Within r²SCAN+D3(BJ), a sheet of triclinic Nb2AgF12 (#2) (1 layer thick) is found to have an electronic DOS in a window of about ±0.2 eV centered on the Fermi energy of 0.376 states/eV per atom. Within r²SCAN, Ca at the Sr position (CaSr) in hexagonal Ba3Sr2Sb3 (#193) (1/12 substitution) is found to have a unit cell dimension a of 9.927 Å, a lattice constant c of 7.589 Å, a ⟨d⟩ from the doped site to its 14 NNs of 3.845 Å and a relative change in volume per atom of -0.533 %.